Calculated properties

rev-vdW-DF2 gives Pt(111) with adsorbed Cl2 and no other surface species or termination layer (coverage 0.94 per nm², reacted: split into 2 × Cl (on Pt), 1 Cl-Cl bond opened) (remark: the same calculation in r2SCAN+rVV10 missed its lab check) a reactive adsorption energy E_ads vs. gas-phase adsorbate (more negative = stronger binding) of -2.76 eV.
PBE0-D3(BJ)//ωB97X-D3(BJ) predicts that the gas-phase adduct of SiHCl2OH with H2O preceding protonolysis to SiHCl(OH)2 and HCl (in the singlet electronic state) (remark: not checked against measurements) has an enthalpy at 298 K with respect to the infinitely separated reactants of -30.1 kJ/mol.
r²SCAN gives the 12 O atoms (those within 4 Å of the defect) at an O vacancy holding one H (charge +1; as H on metal; the missing O was bonded to 1 In and 3 Zn; nearest metals Zn at 1.9 Å, Zn at 2.0 Å, In at 2.3 Å, Zn at 2.6 Å and Zn at 3.4 Å) in In-Zn-O in the amorphous phase (In:Zn at. ratio 1:2) (remark: not checked against measurements; a learned potential made the glass; without the cell's charged background, about 0.2 eV higher per unit of positive charge) an average initial-state O 1s core-level binding energy shift relative to the same atoms in the defect-free structure of 0.02 eV.
optB88-vdW//rev-vdW-DF2 predicts that AlH2 adsorbed on the Al-terminated NiAl(100) surface (remark: the same calculation in rev-vdW-DF2 missed its lab check) has a ΔE_f vs. Al(s) and H2(g) of -1.12 eV.
HSE06-D3(BJ)//r²SCAN+rVV10 predicts that the etch step (*O)2(*SiCl)SiCl → the surface without it + SiCl2(g) (SiCl2 leaving, with its neighbour's Cl; O inserted in two of its back bonds) on Si(100)-(2×1):Cl with one Cl per dimer atom (cell area 1.18 nm²) (remark: r2SCAN+rVV10 missed its lab check on desorption; for the first to leave a perfect terrace; other bonds change too) has a ΔE_r (final state: separated products) of 3.89 eV.
r²SCAN+rVV10 predicts that a shorted PbZr0.5Ti0.5O3-based FeCAP (P4mm phase, (001) orientation) with Ag(001) electrodes (16 cation planes thick, ending in (Zr,Ti)O2 below and PbO above, ordered alloy, fcc Ag strained to fit the film, single domain, polarized toward the top interface) (remark: not checked against measurements) has a P_z(film center)/P_z(bulk) of 94 %.
r²SCAN gives a Zn atom (bonded to 4 O; 2.54 Å from the defect) at interstitial H (charge -1; as a hydroxyl; nearest metals Zn at 2.4 Å, Zn at 2.4 Å, Zn at 2.5 Å, Zn at 2.6 Å and Zn at 2.6 Å) in In-Zn-O in the amorphous phase (In:Zn at. ratio 1:5) (remark: such values missed their lab check; a learned potential made the glass; it may ionize in a larger cell; metals trap two of the electrons, and in HSE06 such forms are almost never as stable as charge +1; includes a lasting rearrangement of the glass) a ⁶⁷Zn quadrupolar coupling constant C_Q of 17.9 MHz and a quadrupole asymmetry parameter η of 0.04.
DD-r²SCAN + one-dimensional multiphonon theory with HSE06 coupling gives the N–N complex (N_i–N_C) in 4H-SiC (P6_3mc, No. 186) (at a cubic (k) C lattice site, total spin moment 0 μB in the +2 charge state and 1 μB in the +1 charge state) (remark: the pair isn't bound at some charges; such values missed their lab check badly, and real capture can be far faster) a direct NMP hole capture cross section, 300 K, charge state +1 of 6.4e-18 cm².
PBEsol at r²SCAN's lattice gives the P–Fe complex (P_N–Fe_Ga) in hexagonal GaN (charge -1, Cs symmetry, local vibrational mode: the highest of 3, mainly a stretch of Ga-P, in a phonon gap) (remark: its lab check passed, but had no case like this) a harm. freq. of 460 cm-1.
r²SCAN gives a Ga atom (bonded to 4 O; to 5 O without the defect; 2.19 Å from the defect) at an O vacancy (charge +2; the missing O was bonded to 1 In and 2 Ga; nearest metals In at 2.1 Å, Ga at 2.2 Å, Ga at 2.4 Å, Ga at 3.0 Å and Ga at 3.7 Å) in In-Ga-O in the amorphous phase (In:Ga at. ratio 1:2) (remark: not checked against measurements; a learned potential made the glass; includes a lasting rearrangement of the glass; without the cell's charged background, about 0.2 eV higher per unit of positive charge; with the core hole its sign may differ) an initial-state Ga 1s core-level binding energy shift relative to the Ga average in the defect-free film of 0.24 eV and an initial-state gallium 1s core-electron binding energy minus that of the same atom without the defect of 0.58 eV.
HSE predicts that S replacing O in corundum (Al2O3) (charge +1, spin 1/2, about C2 symmetry, nucleus: Al with 5 O at 1.77 to 2.09 Å and 1 S at 2.28 Å, 2.28 Å from the atom with the most spin, mean of 2 alike) (remark: this charge is never the stable one; the isotropic part lacks core polarization) has an a_iso(²⁷Al) of -0.34 MHz and a b(²⁷Al) = (A_∥ − A_iso)/2 of 2.78 MHz.
HSE06-D3(BJ)//r²SCAN+rVV10 with a ωB97M-V cluster correction gives the etch step (*O)SiF(CH3)2 + HCl(g) → *OH + SiClF(CH3)2(g) (HCl breaking the last Si-O back bond) on low-cristobalite SiO2(101) carrying 4.9 single silanol (≡Si–OH) sites per nm² (cell area 1.63 nm²) (remark: not checked against measurements) a ΔE_ads prior to reaction (< 0 when bound) of -0.39 eV, a reaction energy from separated reactants to separated products of 0.53 eV, a ΔE (separated reactants → adsorbed products) of 0.01 eV and an E_des of the gaseous product of 0.52 eV.
LAK on r²SCAN geometries predicts that a Zn atom (bonded to 3 O; to 4 O without the defect; 2.36 Å from the defect) at an O vacancy (charge 0; the missing O was bonded to 3 Ga and 1 Zn; nearest metals Ga at 1.6 Å, Ga at 1.7 Å, Ga at 2.1 Å, Zn at 2.4 Å and Ga at 3.1 Å) in Ga-Zn-O in the amorphous phase (Ga:Zn at. ratio 1:2) (remark: such values missed their lab check; a learned potential made the glass) has a ⁶⁷Zn quadrupolar coupling constant C_Q of 49.4 MHz.
r²SCAN+rVV10 gives Ru(EtCp)2 adsorbed on bare MgO(100) (molecular adsorbate, areal density 0.71 nm⁻²) a min. nonbonded d(H···Mg), H in adsorbate, Mg in surface of 2.68 Å and a maximum adsorption-induced Ru–C bond length change of 0.017 Å.
ωB97M-V/SMD//B3LYP-D4 predicts that transition state 3 for aqueous-phase rupture of the Si–N bond by H3PO4 in a SiF3-N(SiH3)2 cluster representing silicon nitride (no further explicit waters, etchant at 1 mol/L, associative path; at this point: Si-N breaks) has a Wiberg index of the scissile Si–N bond to the leaving group of 0.17, a central Si atomic charge (IAO) of 2.10 e and a leaving-nitrogen IAO charge of -1.15 e.
r²SCAN predicts that a Si vacancy near the interface of a pseudomorphic Ge layer grown on Si(001) (7.5 Å from interface 1 into the Si, bonded to 4 Si atoms) (remark: one site in one model; one charge is only metastable; the same calculation in HSE06 missed its lab check) has a (0/-1) charge transition level above the Ge VBM of -0.36 eV and a (-1/-2) charge transition level above the Ge VBM of -0.27 eV.
CCSD(T)//ωB97X-D3(BJ) gives the vapor-phase protolysis InCp + CH3OH → In(CH3O) + C5H6 (remark: the same calculation in ωB97M-V missed its lab check on activation energies; the saddle lies below the separated products; its basis overbinds saddles with such heavy atoms, so the barrier is probably too low) a H(TS) − H(separated reactants) at 298 K on the singlet (S = 0) surface of 65.2 kJ/mol.
PBEsol (partly with r²SCAN force constants) + T-matrix gives substitutional Fe in diamond (C) (neutral charge state) (remark: not checked against measurements; from a small supercell, whose images affect the defect strongly) a lowest resonance frequency in phonon scattering from the phase shifts, including broad resonances of 8.4 THz.
r²SCAN+rVV10//rev-vdW-DF2 predicts that the reaction AlH2(Cp)* → AlH2* + (Cp)* on Al-terminated Ni2Al3(10-11) (remark: the same calculation in rev-vdW-DF2 missed its lab check; an adsorbate's ring lies on the surface, and has nearly left its metal; an earlier saddle may be higher; no saddle was found on the path) has a peak energy of the proposed reaction pathway with respect to the adsorbed reactant of 0.36 eV.
optB88-vdW//rev-vdW-DF2 predicts that the elementary step HCOOH* → COOH* + H* on CO-covered Ru(10-15) with 8.9 preadsorbed CO per nm² (supercell area of 1.35 nm²) (remark: the same calculation in rev-vdW-DF2 missed its lab check on clean surfaces' barriers; the layer rearranges into a higher form than its reference, and a lower one may exist; the barrier may be too high, as the path starts above the reactants' lowest state; the search may have missed a lower arrangement of the layer) has an E_a from the adsorbed reactant of 0.62 eV and an activation energy of the reverse reaction from the separately adsorbed products of 0.68 eV.
HSE06 on r²SCAN geometries gives an O atom (bonded to 1 In and 3 Zn at 1.93 to 2.19 Å) in amorphous In-Zn oxide (In:Zn = 1:1) (defect-free, quenched sample 5) (remark: such values missed their lab check; a learned potential made the glass) a ¹⁷O C_Q of 2.49 MHz.
r²SCAN+rVV10 predicts that zinc blende AlN with In on 4.17% of the cation sites and Gd on 4.17% of the cation sites (stress-free, one quasi-random Al44In2Gd2N48 cell) has an effective CN of Al of 4.0, a mean bond length around Al of 1.898 Å, an effective CN of Gd of 4.0, a mean bond length around Gd of 2.212 Å, an effective CN of In of 4.0 and a mean bond length around In of 2.114 Å.
GGA-PBEsol predicts that Co randomly substituted for Si in Co2Si (Pnma, No. 62) (9% of Si sites or 3.1 defects per 100 total sites, initial magnetic moments parallel) has a root-mean-square displacement of atoms from their ideal lattice positions of 0.03 Å and an ε₁,max over all cells, relative to the perfect crystal at equal volume, ±2 points of 0.2 %.
DD-PBE0 on HSE06 geometries predicts that Cr on Sn's site in rutile SnO2 (P42/mnm) (charge -1, spin 3/2, about D2h symmetry, nucleus: O with 3 Sn at 2.06 to 2.07 Å, 4.27 Å from the atom with the most spin, mean of 8 alike) has a ¹⁷O isotropic hyperfine coupling constant of -0.28 MHz, an A_dip(¹⁷O) (A∥ = A_iso + 2A_dip) of -0.16 MHz, a quadrupolar coupling constant χ of oxygen-17 of 6.59 MHz and a Voronoi spin population of the atom of 0.001 electrons.
LDA on rescaled PBEsol geometries predicts that the (855) W surface (Im-3m, No. 229) (unreconstructed (211) vicinal) (remark: not checked against measurements) has a surface energy per unit area of 3.98 J/m2. In the lab, W (Im-3m) shows a mean surface energy of 2.9 J/m².
TASK on r²SCAN geometries gives anatase TiO2 (I41/amd) with Cl on 0.781% of the O sites (4.6×10²⁰ cm⁻³) (periodic array of neutral dopants, at the undoped r2SCAN lattice, site symmetry m, no spin-orbit coupling) (remark: not checked against measurements; another form is close in energy, and other methods may prefer it) an electron–dopant coupling strength (RMS matrix element × cell volume, Δk = 0.66 Å⁻¹, 0.12 eV from the CB edge) of 27 eV Å³.
r²SCAN ΔSCF on r²SCAN+rVV10 geometries predicts that a surface Hf atom (bonded to 5 O and N, and to O of the adsorbate; 1.2 Å below the adsorbate-free surface's top heavy atom) beside adsorbed atomic O on HfO2(001) (monoclinic, aminated, 3.8 bridging NH2 + 3.8 bridging OH per nm²) (surface coverage 0.95 nm⁻²) (remark: its lab check passed, but had no case like this; the surface is metastable, as it has a lower form; at best metastable, as a reacted form is lower; a bond of the surface opens; less sure for a transition metal in a compound) has an E_B(Hf 4f7/2) − E_B(substrate Hf 4f7/2) of -0.34 eV, an initial-state term of ΔE_B(Hf 4f7/2) relative to the substrate line of -0.56 eV and a core-hole screening contribution to the Hf 4f7/2 BE shift relative to the substrate signal of 0.22 eV.
a collision-limit estimate on ωB97M(2)//PBE0-D3(BJ) predicts that the gas-phase reaction LaCp2(NiPr2) → LaCp2 + NiPr2 (remark: not checked against measurements) has a maximum possible log10 k∞ at 200 °C, k∞ in s⁻¹ of -17.9, a maximum possible log10 k∞ at 300 °C, k∞ in s⁻¹ of -11.1 and a maximum possible log10 k∞ at 400 °C, k∞ in s⁻¹ of -6.3.
r²SCAN+rVV10 predicts that the reaction NH3 → NH2* + H* (dissociative adsorption) on clean anatase-TiO2(101) (cell area 1.16 nm²) (remark: not checked against measurements) has a ΔE_ads of the pre-reaction complex (negative when bound) of -1.29 eV, an energy change on forming the product from the separated reactants of -0.05 eV and a ΔE from the isolated reactants to the product at the lowest-energy site found of -0.13 eV.
optB86b-vdW on r²SCAN geometries gives Fe diffusing by the vacancy mechanism in MoP (P-6m2, No. 187) (substitutional on the Mo site, paired with V_Mo) (remark: not checked against measurements; activation energies built on it missed their lab check) a migration barrier within the (001) plane of 3.77 eV, an upper-bound activation energy for migration in three dimensions of 5.28 eV and a highest saddle-point energy for solute jumps, relative to the most stable solute–vacancy pair of 1.75 eV.
PBE0-D3(BJ) on r²SCAN+rVV10 geometries gives one H2O molecule in vitreous Nb2O5 (at one cell's bottleneck, in a ring of 5 Nb and 5 O atoms, centred 1.65 Å from the nearest atom of the undisturbed glass, closest contact H to O 2.17 Å) (remark: not checked against measurements; a learned potential made the glass; bonds of the glass change; for the intact gas, which may also react with the glass; one of the path's saddles is unconfirmed, so the barrier may be too low; a lower path may be missing) a permeation activation energy E_P (maximum along the most favorable pathway through the glass, measured from the free gas) of 0.57 eV and a diffusion barrier (highest point on the lowest-barrier path through the glass, relative to the lowest-energy site) of 1.34 eV.
transition-state theory with Eckart tunneling on CCSD(T)//ωB97X-D3(BJ) predicts that the reaction of SiH2Cl2 with HBr to form SiHBrCl2 and H2 in the gas phase (remark: the same calculation in ωB97M-V missed its lab check on rates; its basis overbinds saddles with such heavy atoms, so the barrier is probably too low) has a log₁₀ of the second-order rate constant (cm³ molecule⁻¹ s⁻¹) in the infinite-pressure limit at 100 °C of -35.5, a log₁₀ of the second-order rate constant (cm³ molecule⁻¹ s⁻¹) in the infinite-pressure limit at 200 °C of -30.7, a log₁₀ of the second-order rate constant (cm³ molecule⁻¹ s⁻¹) in the infinite-pressure limit at 300 °C of -27.5 and a log₁₀ of the second-order rate constant (cm³ molecule⁻¹ s⁻¹) in the infinite-pressure limit at 400 °C of -25.2.